First-principles data

With HSE06 hybrid DFT, we obtain for CoSi<sub>2</sub>(001)/Si(001) interface (sevenfold) with interstitial Cu (1.69 × 10¹⁴ atoms per square centimeter) (remark: another sort of site lies lower; the contact is strongly strained; a lone dopant may differ; an idealized interface; the same calculation in r2SCAN failed its lab check) a dopant segregation energy (interface minus Si bulk) of -2.02 eV, a segregation energy from bulk CoSi<sub>2</sub> of -1.33 eV and an energy to move the dopant from the silicon interior to the CoSi<sub>2</sub> interior of -0.69 eV. Calculations on Se in place of Si at the interface of C49-TiSi2(131) on Si(111) (0.65×10¹⁴ per cm²) with r2SCAN meta-GGA (remark: a nearly equal site gives another shift; the reference site may not be converged; an idealized interface; this method failed its lab check) yield a dopant segregation energy (interface minus Si bulk) of -2.12 eV and an impurity segregation energy at the interface with respect to the C49-TiSi<sub>2</sub> bulk of -1.82 eV. With r2SCAN with HSE06 band edges, we obtain for Y on β-Ga2O3(100) (remark: this method failed its lab check) a φ<sub>Bn</sub> of 0.03 eV and a φ<sub>Bp</sub> of 4.15 eV. With HSE06+SOC, we obtain for the Al<sub>0.625</sub>Ga<sub>0.375</sub>As<sub>0.5</sub>Sb<sub>0.5</sub>/In<sub>0.5</sub>Al<sub>0.5</sub>As<sub>0.875</sub>Sb<sub>0.125</sub> heterojunction on a (001) InP substrate a band offset CBM(In<sub>0.5</sub>Al<sub>0.5</sub>As<sub>0.875</sub>Sb<sub>0.125</sub>) − CBM(Al<sub>0.625</sub>Ga<sub>0.375</sub>As<sub>0.5</sub>Sb<sub>0.5</sub>) of -0.543 eV, a band offset VBM(Al<sub>0.625</sub>Ga<sub>0.375</sub>As<sub>0.5</sub>Sb<sub>0.5</sub>) − VBM(In<sub>0.5</sub>Al<sub>0.5</sub>As<sub>0.875</sub>Sb<sub>0.125</sub>) of 0.191 eV, a calculated band gap of Al<sub>0.625</sub>Ga<sub>0.375</sub>As<sub>0.5</sub>Sb<sub>0.5</sub> of 1.558 eV and a calculated band gap of In<sub>0.5</sub>Al<sub>0.5</sub>As<sub>0.875</sub>Sb<sub>0.125</sub> of 1.205 eV.